Calculated properties

[PBEsol] Cr3Si-type AlNb3, magnesium substituting for aluminum, 12.5% Mg: N(E) within ~0.4 eV of E_F = 1.260 states/eV per atom
[PBE] CHfN2Nb2 (P-3m1): N(E) within ~0.4 eV of E_F = 0.376 states/eV per atom
[PBE] B2FeTi (Pmn21) (remark: not the ground state): N(E) within ~0.4 eV of E_F = 0.550 states/eV per atom, spin polarization near the Fermi level = 2.49 %, largest atomic spin magnetic moment = 1.357 μ_B
[optB88-vdW] Ta3Nb5N8 (Pm): N(E) within ~0.4 eV of E_F = 0.187 states/eV per atom
[PBEsol] O3RuSr (Imma), fluorine substituting for oxygen (5-fold site), 1 in 18: N(E) within ~0.4 eV of E_F = 0.580 states/eV per atom, spin polarization near the Fermi level = -14.31 %, total spin moment per cell = 8.783 μ_B, largest atomic spin magnetic moment = 0.861 μ_B
[PBEsol] Ge2MoSi2W (P4mm), niobium substituting for tungsten, 1 in 4: N(E) within ~0.4 eV of E_F = 0.239 states/eV per atom
[rVV10] TiNbN2 (P4/mmm): N(E) within ~0.4 eV of E_F = 0.457 states/eV per atom
[optB88-vdW] ε-H2Hf (I4/mmm), neutral hydrogen vacancy defect, 24-atom cell: N(E) within ~0.4 eV of E_F = 0.216 states/eV per atom
[LDA] C7GeSi8 (Pm), boron substituting for silicon (site 1 of 8), 1 in 16: N(E) within ~0.4 eV of E_F = 0.014 states/eV per atom
[PBEsol] C5Mo2TaW2 (P3m1), neutral tungsten vacancy defect (site 1 of 2), 40-atom cell: N(E) within ~0.4 eV of E_F = 0.312 states/eV per atom
[r2SCAN+D3(BJ)] HfSe3TaTe (Pm), neutral hafnium vacancy defect (next to 3 Se and 3 Te), 24-atom cell: N(E) within ~0.4 eV of E_F = 0.352 states/eV per atom
[LDA (VWN)] NbS3SeW (P3m1), arsenic substituting for sulfur (site 3 of 3), 16.7% As (remark: doubtful): N(E) within ~0.4 eV of E_F = 0.575 states/eV per atom